Computed values

gaseous Mo(NtBu)2H2⁺, doublet, cation of: bis(tert-butylimido)dihydridomolybdenum by ωB97X-D3(BJ) -> distance from the molybdenum centre to a ligand nitrogen atom 1.725 Å, distance from the molybdenum centre to a ligand hydrogen atom 1.711 Å, H–Mo–H angle 131 deg, smallest H–Mo–N bond angle 105 deg, maximum H-Mo-N angle 106 deg, N–Mo–N angle 100 deg
gaseous Mo(NtBu)2Br2, name: dibromobis(tert-butylimido)molybdenum by ωB97X-D3(BJ) -> distance from the molybdenum centre to a ligand nitrogen atom 1.702 Å, distance from the molybdenum centre to a ligand bromine atom 2.431 Å, Br–Mo–Br angle 120 deg, bromine–molybdenum–nitrogen angle 107 deg, N–Mo–N angle 110 deg
gaseous Mo(NtBu)2(OEt)2 by PBE0-D3(BJ) -> Mo-N bond length (central atom to ligand) 1.729 Å, Mo-O bond length (central atom to ligand) 1.889 Å, intrinsic atomic orbital partial charge on the central molybdenum 1.54 e, net Bader charge on the Mo center 2.45 e
transition state of the gas-phase protolysis Mo(N(CH3)2)4 + HCl → Mo(N(CH3)2)3Cl + HN(CH3)2, singlet path by ωB97X-D3(BJ) -> interatomic distance R(Mo-N) of the cleaving bond 1.93 Å, breaking-bond Mo-N MBO 0.95, interatomic distance R(H-Cl) of the cleaving bond 1.28 Å, breaking-bond H-Cl MBO 0.98, r_Mo–Cl (forming bond) 4.71 Å, Mayer bond order between the bond-forming Mo and Cl atoms 0.00
gas-phase protolysis Mo(N(CH3)2)4 + HCl → Mo(N(CH3)2)3Cl + HN(CH3)2 by ωB97X-D3(BJ) -> distance between the Mo and N atoms of the reacting bond in the first reactant 1.93 Å, Mayer bond order of the reacting Mo-N bond in the first reactant 0.96, atomic charge of Mo in the first reactant from Hirshfeld population analysis 0.64 e, bond distance d(H–Cl) (reactant 2, reacting bond) 1.28 Å, Mayer bond order of the reacting H-Cl bond in the second reactant 0.99
intermediate of the gas-phase ligand exchange Mo(N(CH3)2)4 + Al(CH3)2Cl → Mo(N(CH3)2)3Cl + Al(N(CH3)2)(CH3)2, singlet, with both the old and the new bonds by ωB97X-D3(BJ) -> Mo-N internuclear distance for the bond broken in going from reactants to products 2.16 Å, molybdenum-nitrogen bond order from Mayer analysis for the bond that the reaction breaks 0.51, Al-Cl internuclear distance for the bond broken in going from reactants to products 2.22 Å, aluminum-chlorine bond order from Mayer analysis for the bond that the reaction breaks 0.74, Mo–Cl distance (bond formed in the reaction) 2.77 Å, Mayer bond order (MBO) of the Mo–Cl bond created during the reaction 0.43
the transition state of the gas-phase ligand exchange Mo(N(CH3)2)4 + BH3 → MoH(N(CH3)2)3 + BH2N(CH3)2, triplet path, step 2 of 2 by ωB97X-D3(BJ) -> Mo-N internuclear distance for the bond broken in going from reactants to products 3.05 Å, molybdenum-nitrogen bond order from Mayer analysis for the bond that the reaction breaks 0.05, B-H internuclear distance for the bond broken in going from reactants to products 1.36 Å, boron-hydrogen bond order from Mayer analysis for the bond that the reaction breaks 0.56, Mo–H distance (bond formed in the reaction) 1.85 Å, Mayer bond order (MBO) of the Mo–H bond created during the reaction 0.38
gaseous Mo(NtBu)F2, name: (tert-butylimido)difluoromolybdenum by ωB97X-D3(BJ) -> d(Mo–N) 1.694 Å, distance from the molybdenum centre to a ligand fluorine atom 1.897 Å, F–Mo–F angle 122 deg, fluorine–molybdenum–nitrogen angle 119 deg
gaseous Mo(NMe2)3⁻, triplet, anion of: tris(dimethylamido)molybdenum by ωB97X-D3(BJ) -> distance from the molybdenum centre to a ligand nitrogen atom 1.997 Å, N–Mo–N angle 120 deg
gaseous Mo(NH2)2⁻, quartet, anion of: diamidomolybdenum by ωB97X-D3(BJ) -> distance from the molybdenum centre to a ligand nitrogen atom 2.006 Å, N–Mo–N angle 155 deg
gas-phase reaction MoOF4 + Si(NH2)4 → MoO(NH2)F3 + SiF(NH2)3, second reactant: a molecular model of an amino group; surface modeled: silicon nitride by ωB97X-D3(BJ) -> length of the new molybdenum–nitrogen bond in the first reaction product 1.90 Å, Mayer bond order (MBO) of the newly formed Mo–N bond in the first product 1.27, Mo Hirshfeld charge (first product) 1.06 e, newly formed Si–F bond distance in product 2 1.61 Å, Mayer bond order (MBO) of the newly formed Si–F bond in the second product 1.09, Hirshfeld charge on Si in the second product 0.50 e
the gas-phase reaction MoCl5 + Si(NH2)(OSiH3)3 → Mo(NHSi(OSiH3)3)Cl4 + HCl, second reactant: a molecular model of an amino group on oxide; surface modeled: silicon oxynitride by ωB97X-D3(BJ) -> length of the new molybdenum–nitrogen bond in the first reaction product 1.86 Å, Mayer bond order (MBO) of the newly formed Mo–N bond in the first product 1.28, Mo Hirshfeld charge (first product) 0.72 e, newly formed H–Cl bond distance in product 2 1.28 Å, Mayer bond order (MBO) of the newly formed H–Cl bond in the second product 0.99
ligand exchange between MoCl4 and SiH3N(CH3)2 to give Mo(N(CH3)2)Cl3 and SiH3Cl in the gas phase by ωB97X-D3(BJ) -> length of the new molybdenum–nitrogen bond in the first reaction product 1.86 Å, Mayer bond order (MBO) of the newly formed Mo–N bond in the first product 1.20, Mo Hirshfeld charge (first product) 0.61 e, newly formed Si–Cl bond distance in product 2 2.05 Å, Mayer bond order (MBO) of the newly formed Si–Cl bond in the second product 1.13, Hirshfeld charge on Si in the second product 0.34 e
gaseous Mo(NH3)⁻, sextet, anion of: amminemolybdenum by ωB97X-D3(BJ) (remark: the ion is at best metastable) -> d(Mo–N) 2.425 Å
gaseous Mo(NtBu)F2⁺, doublet, cation of: (tert-butylimido)difluoromolybdenum by ωB97X-D3(BJ) -> d(Mo–N) 1.654 Å, distance from the molybdenum centre to a ligand fluorine atom 1.814 Å, F–Mo–F angle 126 deg, fluorine–molybdenum–nitrogen angle 107 deg
gas-phase reaction MoO2I2 + N2H4 → MoO2(NH2NH)I + HI by ωB97X-D3(BJ) -> length of the new molybdenum–nitrogen bond in the first reaction product 1.96 Å, Mayer bond order (MBO) of the newly formed Mo–N bond in the first product 1.26, Mo Hirshfeld charge (first product) 0.81 e, newly formed H–I bond distance in product 2 1.61 Å, Mayer bond order (MBO) of the newly formed H–I bond in the second product 0.99